DFT results

Task: estimate the HSE06 hybrid DFT result for AlCuSc₂ [P4/mmm].
Answer: volume 18.5 A^3/atom

Task: estimate the DFT (PBEsol) result for GeO₆PbTe [P312].
Answer: softest optical mode frequency at q = 0 (negative if unstable) 78.67 cm⁻¹, relative permittivity ε_r (electronic contribution, averaged over directions) 4.530, isotropically averaged refractive index n(λ → ∞) 2.128 and linear birefringence (e-ray index minus o-ray index) -0.019